Calculations on the Ti-Mn-Al compound TiMnAl$_2$ (P4/mmm) with DFT-HSE06 yield a computed band gap of 0.00 eV.
With DFT-HSE06, we obtain for the (11-20) face of Co-Ni-Cu compound Co$_2$NiCu (R3m) (4.9 Å film) a computed band gap of 0.00 eV.
With rSCAN, we obtain for Ta2IrCo2 (P4/mbm) a computed band gap of 0.00 eV.
With DFT-HSE06, we obtain for Hf2Ti2NiPd (Pmn21) a computed band gap of 0.00 eV.